DFT results

- rock-salt MgO co-substituted on the Mg site by 2 Al and 2 Li in 16 formula units, most stable configuration found, cell and ions fully relaxed, P4/mmm symmetry: r²SCAN+rVV10 (remark: not checked against measurements) effective number of nearest neighbors around Li 5.6, maximum deviation of lithium from its ideal crystallographic position 0.00 Å, mean aluminum–ligand distance 1.941 Å, d_min of Al bonds 1.906 Å, effective number of nearest neighbors around Al 5.7, maximum deviation of aluminum from its ideal crystallographic position 0.00 Å